DFT results

With r²SCAN, we obtain for Na2CuO2 in Immm a total magnetic moment per atom of 0.00 μ_B/atom.

With the Boltzmann equation for a metal (on r2SCAN's electron-phonon coupling, with PBEsol's spin-orbit correction), we obtain for AuInAl in P4/nmm an electron λ_mfp (300 K, r2SCAN, any SOC correction applied) of 16.4 nm, a phonon contribution to the electrical resistivity at 300 K of 8.29 μΩ·cm, a ρ(300 K) for 8 nm × 8 nm wire (r2SCAN, SOC-corrected where applicable) of 22.5 μΩ·cm, a r2SCAN Drude scattering time τ of electrons at 300 K, including any SOC correction of 13.1 fs, a ratio of worst-direction to best-direction resistivity in r2SCAN, after any SOC correction of 1.28 and a phonon-limited resistivity at 300 K along the most conductive direction (r2SCAN, with any spin-orbit correction) of 7.69 μΩ·cm.

With r2SCAN+rVV10, we obtain for Ta3Te2 in I4/mmm a bulk modulus K of 69 GPa.

With r²SCAN, we obtain for Fe6Ga2B in P4/mmm a highest magnetic moment on any atom of 2.75 Bohr magnetons, a magnetisation μ0M of 1.56 T, an absolute spin polarisation at the Fermi level of 41 % and a magnetic energy difference ΔE = E_other − EFM (lowest-energy other order) of 51 meV per magnetic atom.

With r²SCAN, we obtain for Zr4GaGe7 in Pmm2 a shear modulus of 83 GPa and an E of 201 GPa.

Calculations on CaMn2P2 in P-3m1 with Boltzmann equation in r2SCAN (remark: without scattering by spins) yield a ratio of largest to smallest principal lattice thermal conductivity at 300 K from the phonon Boltzmann equation at the r²SCAN level of 1.15, a r2SCAN BTE phonon thermal conductivity κph in the direction of poorest heat conduction at 300 K of 9.42 W/mK and an average κL (r2SCAN, 300 K) of 10.3 W/mK.

Calculations on zinc-blende InP with Slack's formula on r2SCAN's elastic constants yield a κ_lat at 300 K from Slack's equation of 13.6 W/mK. Measurements on it find a thermal conductivity of 68 W/(m K) (cubic, 300 K).

With r2SCAN with the coupling to phonons, we obtain for Sm3Ir3Zn in Cmcm an electronic specific heat coefficient γ calculated with r2SCAN of 19.46 mJ/(mol K²).